formula & system & method & remark & result \\
\hline
bare W(110) & reaction Hf(MeCp)2Me(OMe) → Hf(MeCp)2(OMe)* + Me* (Hf(MeCp)2Me(OMe) = methoxo(methyl)bis(methylcyclopentadienyl)hafnium) at a full inhibitor layer of butylphosphonic acid (bound by BuPO3H2 → PC4H10O3* + ½ H2; 5.4 per nm²), 1.48 nm² cell, gas at 10 Pa & transition-state theory on optB88-vdW//r2SCAN+rVV10 & not checked against measurements; a surface atom is drawn up, over an unknown barrier; from a constrained structure, not a true saddle; its electronic state is in doubt; the final products' energy is unknown; the inhibitors move aside, over an unknown barrier; with estimated vibrations & log10 of the net rate per site in s⁻¹, ignoring competing reactions (150 °C) -134.3; log10 of the net rate per site in s⁻¹, ignoring competing reactions (250 °C) -109.6; log10 of the net rate per site in s⁻¹, ignoring competing reactions (350 °C) -92.9 \\
bare (111) face of copper & reaction [C8H20NSi]* + HfCp(NMe2)3 → NMe2* + [C8H20NSi]Hf(C5H5)(NMe2)2* (HfCp(NMe2)3 = (cyclopentadienyl)tris(dimethylamido)hafnium) at a full inhibitor layer of butyl(dimethylamino)dimethylsilane (bound by SiMe2(nBu)(NMe2) → SiC8H20N* + ½ H2; 1.3 per nm²), 1.48 nm² supercell, gas pressure 10 Pa & transition-state theory on rev-vdW-DF2//r2SCAN+rVV10 & not checked against measurements; a structure isn't fully relaxed; from a constrained structure, not a true saddle; the final products' energy is unknown; with estimated vibrations & log10 of the net rate per site in s⁻¹, ignoring competing reactions (150 °C) -26.6; log10 of the net rate per site in s⁻¹, ignoring competing reactions (250 °C) -22.0; log10 of the net rate per site in s⁻¹, ignoring competing reactions (350 °C) -18.9 \\
OH-terminated amorphous SiO2 (4.1 OH nm⁻²) & reaction O-H* + HfI4 → O-HfI3* + HI at a full inhibitor layer of bis(dimethylamino)dimethylsilane (bound by SiMe2(NMe2)2 + H* → SiC4H12N* + C2H7N; 2.1 per nm²), 1.45 nm² supercell, gas pressure 10 Pa & transition-state theory on rev-vdW-DF2//r2SCAN+rVV10 & not checked against measurements; one patch of a glass that a learned potential made; the slab has a lower form; with estimated vibrations & log10 of the net rate per site in s⁻¹, ignoring competing reactions (150 °C) -3.9; log10 of the net rate per site in s⁻¹, ignoring competing reactions (250 °C) -3.5; log10 of the net rate per site in s⁻¹, ignoring competing reactions (350 °C) -3.2 \\
amorphous Al2O3 with 7.2 OH per nm² & reaction [C2H3O2]* + Mo(CO)6 → [C2H3O2]Mo(CO)5* + CO at a full inhibitor layer of acetic acid (bound by AcOH + OH* → C2H3O2* + H2O; 5.4 per nm²), less one molecule per cell,, 1.11 nm² cell, gas at 10 Pa & transition-state theory on HSE06-D3(BJ)//r2SCAN+rVV10 & not checked against measurements; one patch of a glass that a learned potential made; the reference layer relaxed to a lower form; the slab has a lower form; with estimated vibrations & log10 of the net rate per site in s⁻¹, ignoring competing reactions (150 °C) -7.9; log10 of the net rate per site in s⁻¹, ignoring competing reactions (250 °C) -6.5; log10 of the net rate per site in s⁻¹, ignoring competing reactions (350 °C) -5.5 \\
bare Ru(0001) & reaction HfCp(NMe2)3 → Hf(C5H5)(NMe2)2* + NMe2* (HfCp(NMe2)3 = (cyclopentadienyl)tris(dimethylamido)hafnium) at a full inhibitor layer of methanethiol (bound by MeSH → CH3S* + ½ H2; 6.3 per nm²), 1.57 nm² cell, gas at 10 Pa & transition-state theory on optB88-vdW//r2SCAN+rVV10 & not checked against measurements; from a constrained structure, not a true saddle; the final products' energy is unknown; with estimated vibrations & log10 of the net rate per site in s⁻¹, ignoring competing reactions (150 °C) -44.0; log10 of the net rate per site in s⁻¹, ignoring competing reactions (250 °C) -37.0; log10 of the net rate per site in s⁻¹, ignoring competing reactions (350 °C) -32.1 \\
(-111) facet of monoclinic HfO2 bearing 2.3 terminal and 6.9 bridging chlorine atoms per square nanometer & reaction Cl* + MoOCl4 → MoOCl5* (bound by one of its O in the place of that Cl), 1.31 nm² supercell, gas pressure 10 Pa & transition-state theory on r2SCAN+rVV10 & this method missed its lab check on sticking probabilities; includes the strain of a crowded layer; the product can fall back, so it assumes a further step that takes 1 s & log10 of the net rate per site in s⁻¹, ignoring competing reactions (150 °C) -14.1; log10 of the net rate per site in s⁻¹, ignoring competing reactions (250 °C) -14.1; log10 of the net rate per site in s⁻¹, ignoring competing reactions (350 °C) -14.0; log10 of the net rate per site in s⁻¹, ignoring competing reactions (450 °C) -13.9 \\
0.50 ML O/Mo(110) in the (2×1) phase (3-fold hollow sites) & reaction aniline → C6H6N* + H* (by C-H scission, with the H going to the surface's O), 1.12 nm² supercell, gas pressure 10 Pa & transition-state theory on r2SCAN+rVV10 & this method missed its lab check on sticking probabilities; the product can fall back, so it assumes a further step that takes 1 s; with estimated vibrations & log10 of the net rate per site in s⁻¹, ignoring competing reactions (150 °C) -6.1; log10 of the net rate per site in s⁻¹, ignoring competing reactions (250 °C) -6.5; log10 of the net rate per site in s⁻¹, ignoring competing reactions (350 °C) -7.8; log10 of the net rate per site in s⁻¹, ignoring competing reactions (450 °C) -8.7 \\
amorphous Si3N4 with 4.3 F and 4.3 NH per nm² & reaction RuO4 → RuO4* (in which the surface's N-Si bond parts), 1.16 nm² cell, gas at 10 Pa & transition-state theory on HSE06-D3(BJ)//r2SCAN+rVV10 & r2SCAN+rVV10 missed its lab check on sticking probabilities; its edge-sharing tetrahedra may be unusually reactive; its electronic state is in doubt; one patch of a glass that a learned potential made; the product can fall back, so it assumes a further step that takes 1 s; the slab has a lower form; with estimated vibrations & log10 of the net rate per site in s⁻¹, ignoring competing reactions (150 °C) -11.2; log10 of the net rate per site in s⁻¹, ignoring competing reactions (250 °C) -9.1; log10 of the net rate per site in s⁻¹, ignoring competing reactions (350 °C) -8.4; log10 of the net rate per site in s⁻¹, ignoring competing reactions (450 °C) -9.0 \\
OH-terminated amorphous TiO2 (4.1 OH nm⁻²) & reaction MoCl5 → MoCl4* + Cl* at a full inhibitor layer of acetylacetone (enol) (bound by Hacac + OH* → C5H7O2* + H2O; 2.0 per nm²), 1.46 nm² supercell, gas pressure 10 Pa & transition-state theory on rev-vdW-DF2//r2SCAN+rVV10 & not checked against measurements; from a constrained structure, not a true saddle; in the adsorbed product the ligand only bridges to the surface; one patch of a glass that a learned potential made; the product can fall back, so it assumes a further step that takes 1 s; the top may be a constrained point on the way into the layer; with estimated vibrations & log10 of the net rate per site in s⁻¹, ignoring competing reactions (250 °C) -3.3; log10 of the net rate per site in s⁻¹, ignoring competing reactions (400 °C) -5.7; log10 of the net rate per site in s⁻¹, ignoring competing reactions (550 °C) -7.2 \\
Cu2O(100) with 5.6 bridging OH per nm² (a model of copper's native oxide) & reaction butanal → C4H7O* + H* (by C-H scission), 1.43 nm² cell, gas at 10 Pa & transition-state theory on HSE06-D3(BJ)//r2SCAN+rVV10 & r2SCAN+rVV10 missed its lab check on sticking probabilities; a by-product's leaving isn't counted; the product can fall back, so it assumes a further step that takes 1 s; with estimated vibrations & log10 of the net rate per site in s⁻¹, ignoring competing reactions (150 °C) -14.0; log10 of the net rate per site in s⁻¹, ignoring competing reactions (250 °C) -14.1; log10 of the net rate per site in s⁻¹, ignoring competing reactions (350 °C) -14.2; log10 of the net rate per site in s⁻¹, ignoring competing reactions (450 °C) -14.2 \\
w-CoO(0001) with a bridging OH density of 5.7 × 10¹⁴ cm⁻² (Co native oxide model) & reaction [C5H7O2]* + Ru(tmm)(CO)3 → [C5H7O2]Ru(tmm)(CO)2* + CO (Ru(tmm)(CO)3 = tricarbonyl(trimethylenemethane)ruthenium) at a full inhibitor layer of acetylacetone (enol) (bound by Hacac + OH* → C5H7O2* + H2O; 2.8 per nm²), 1.40 nm² supercell, gas pressure 10 Pa & transition-state theory on rev-vdW-DF2//r2SCAN+rVV10 & not checked against measurements; from a constrained structure, not a true saddle; other bonds change too; the final products' energy is unknown; this method nearly closes the oxide's gap; with estimated vibrations & log10 of the net rate per site in s⁻¹, ignoring competing reactions (150 °C) -51.2; log10 of the net rate per site in s⁻¹, ignoring competing reactions (250 °C) -41.5; log10 of the net rate per site in s⁻¹, ignoring competing reactions (350 °C) -35.0 \\
clean TiN (100) facet & reaction Mo(NtBu)2(NMe2)2 → Mo(NtBu)2(NMe2)* + NMe2* (Mo(NtBu)2(NMe2)2 = bis(tert-butylimido)bis(dimethylamido)molybdenum) at a full inhibitor layer of aniline (bound by aniline → C6H6N* + ½ H2; 4.5 per nm²), less one molecule per cell,, 1.78 nm² supercell, gas pressure 10 Pa & transition-state theory on optB88-vdW//r2SCAN+rVV10 & not checked against measurements; a higher saddle may lie on the way; from a constrained structure, not a true saddle; other bonds change too; the inhibitors move aside, over an unknown barrier; with estimated vibrations & log10 of the net rate per site in s⁻¹, ignoring competing reactions (150 °C) -33.0; log10 of the net rate per site in s⁻¹, ignoring competing reactions (250 °C) -28.1; log10 of the net rate per site in s⁻¹, ignoring competing reactions (350 °C) -24.8 \\
hydroxylated monoclinic ZrO2(-111) facet bearing 4.5 bridging OH groups per square nanometer & reaction [C6H6N]* + Hf(NMe2)4 → NMe2* + [C6H6N]Hf(NMe2)3* (Hf(NMe2)4 = tetrakis(dimethylamido)hafnium) at a full inhibitor layer of aniline (bound by aniline + OH* → C6H6N* + H2O; 2.3 per nm²), 1.33 nm² supercell, gas pressure 10 Pa & transition-state theory on optB88-vdW//r2SCAN+rVV10 & not checked against measurements; from a constrained structure, not a true saddle; in the adsorbed product the ligand only bridges to the surface; the product can fall back, so it assumes a further step that takes 1 s; the top may be a constrained point on the way into the layer; with estimated vibrations & log10 of the net rate per site in s⁻¹, ignoring competing reactions (150 °C) -11.8; log10 of the net rate per site in s⁻¹, ignoring competing reactions (250 °C) -13.6; log10 of the net rate per site in s⁻¹, ignoring competing reactions (350 °C) -14.8 \\
disordered RuO2/Ru(0001) with 3.8 OH nm⁻², a stand-in for ruthenium's native oxide & reaction [C6H6N]* + Ru(tmm)(CO)3 → [C6H6N]Ru(tmm)(CO)2* + CO (Ru(tmm)(CO)3 = tricarbonyl(trimethylenemethane)ruthenium) at a full inhibitor layer of aniline (bound by aniline + OH* → C6H6N* + H2O; 3.8 per nm²), 1.57 nm² supercell, gas pressure 10 Pa & transition-state theory on optB88-vdW//r2SCAN+rVV10 & not checked against measurements; from a constrained structure, not a true saddle; its electronic state is in doubt; one patch of a glass that a learned potential made; the final products' energy is unknown; with estimated vibrations & log10 of the net rate per site in s⁻¹, ignoring competing reactions (150 °C) -35.5; log10 of the net rate per site in s⁻¹, ignoring competing reactions (250 °C) -29.0; log10 of the net rate per site in s⁻¹, ignoring competing reactions (350 °C) -24.5 \\
OH-terminated amorphous Ta2O5 (4.7 OH nm⁻²) & reaction Ru(acac)2(CO)2 → Ru(acac)(CO)2* + acac* (Ru(acac)2(CO)2 = bis(acetylacetonato)dicarbonylruthenium), 1.27 nm² supercell, gas pressure 10 Pa & transition-state theory on HSE06-D3(BJ)//r2SCAN+rVV10 & r2SCAN+rVV10 missed its lab check on sticking probabilities; crowded by its periodic images; from a constrained structure, not a true saddle; one patch of a glass that a learned potential made; the product can fall back, so it assumes a further step that takes 1 s; the slab has a lower form; with estimated vibrations & log10 of the net rate per site in s⁻¹, ignoring competing reactions (150 °C) -15.3; log10 of the net rate per site in s⁻¹, ignoring competing reactions (250 °C) -12.5; log10 of the net rate per site in s⁻¹, ignoring competing reactions (350 °C) -12.9; log10 of the net rate per site in s⁻¹, ignoring competing reactions (450 °C) -13.4 \\
bare (111) face of platinum & reaction Hacac → C5H7O2* + H* (by C-H scission, with further changes of bonds; Hacac = acetylacetone (enol)), 1.07 nm² supercell, gas pressure 10 Pa & transition-state theory on r2SCAN+rVV10 & this method missed its lab check on sticking probabilities; assumes that the H is carried off; its electronic state is in doubt; other bonds change too; with estimated vibrations & log10 of the net rate per site in s⁻¹, ignoring competing reactions (150 °C) 4.4; log10 of the net rate per site in s⁻¹, ignoring competing reactions (250 °C) 4.4; log10 of the net rate per site in s⁻¹, ignoring competing reactions (350 °C) 4.3; log10 of the net rate per site in s⁻¹, ignoring competing reactions (450 °C) 4.0 \\